First-principles data

- HI* on Co/Si-terminated CoSi2(110): r2SCAN+rVV10//rev-vdW-DF2 (remark: the same calculation in rev-vdW-DF2 missed its lab check on binding energies; some starts fell apart, so it may be short-lived) harmonic ΔG_ads at 200 °C, 10 Pa 0.48 eV, harmonic ΔG_ads at 300 °C, 10 Pa 0.69 eV, harmonic ΔG_ads at 400 °C, 10 Pa 0.90 eV
- otherwise H-passivated Si(001)-(2 × 1) surface, reaction SnH2* → Sn* + H2(g) (elimination from an adsorbed fragment; the group's H leaves with one of its own H atoms) bridging neighbouring atoms of two dimers in one row (Si and Si), 2.36 nm² cell: transition-state theory on HSE06-D3(BJ)//r2SCAN+rVV10 with a CCSD(T) cluster correction (remark: not checked against measurements) common logarithm of the barrier-crossing rate coefficient in s⁻¹ at 400 °C 1.0, common logarithm of the barrier-crossing rate coefficient in s⁻¹ at 600 °C 3.9, common logarithm of the barrier-crossing rate coefficient in s⁻¹ at 800 °C 5.7, common logarithm of the barrier-crossing rate coefficient in s⁻¹ at 1000 °C 6.9